Computed values

| Compound | Symmetry | System | Theory | Remark | Result |
|---|---|---|---|---|---|
| cubic CoSi2 | Fm-3m | randomly placed F atoms on Co sites, defect-to-lattice-site ratio 5.8:100, corresponding to 17% of the cobalt positions | GGA-PBEsol | many defects may have changed form on relaxing; not fully relaxed | shortest F–F distance 3.81 Å; d_min(F–Co) 2.78 Å; d_min(F–Si) 1.67 Å; shortest Co–Co distance 3.58 Å; d_min(Co–Si) 2.17 Å; shortest Si–Si distance 2.36 Å |
| cubic AlRh | Pm-3m | randomly placed F atoms on Rh sites, defect-to-lattice-site ratio 11.8:100, corresponding to 24% of the rhodium positions | GGA-PBEsol | the lattice partly rebuilt itself on relaxing | shortest F–F distance 2.15 Å; d_min(F–Rh) 2.23 Å; d_min(F–Al) 1.77 Å; shortest Rh–Rh distance 2.81 Å; d_min(Rh–Al) 2.39 Å; shortest Al–Al distance 2.68 Å |